Calculated properties

At the PBE0-D3(BJ) level, the gas-phase reaction Ba(OEt)2 → Ba(OEt) + OEt shows a d(Ba-O) to the leaving ligand in the reactant of 2.253 angstrom, a total Wiberg-Mayer bond index to the leaving ligand of 0.33, a relaxed force constant of the breaking bond of 175 N/m, a q_Bader(leaving ligand) in the reactant of -0.79 e and a ΔE_elec for dissociation into unrelaxed fragments of 383 kJ mol⁻¹.